## cerium rhodium boride CeRh3B2 in P6/mmm, hexagonal
r2SCAN meta-GGA results
local magnetic moment on Ce: 0.89 μ_B
local magnetic moment on Rh: -0.03 μ_B
measured: ordered moment 0.56 μB (CeCo3B2 type, for Ce, localized Ce 4f contribution only, polarized neutron diffraction)

## intermetallic Ni2IrCu in Pmm2, orthorhombic
r2SCAN meta-GGA results
local magnetic moment on Ir: 0.43 μ_B
local magnetic moment on Cu: 0.03 μ_B

## intermetallic MnPdCu6 in P-6m2, hexagonal
r2SCAN meta-GGA results
local magnetic moment on Mn: 3.99 μ_B

## CuGaRhO4 in Imma
r2SCAN meta-GGA results
local magnetic moment on Cu: 0.50 μ_B
local magnetic moment on Rh: 0.19 μ_B